Simulation summary

[PBEsol+SOC] MgAg3 (P63/mmc), on the lattice of PdAg3: calculated energy gap = 0.00 eV
[PBE0] Al5 As2 In1 N4 (R3), +1.6% equibiaxial strain in (0001): calculated energy gap = 2.21 eV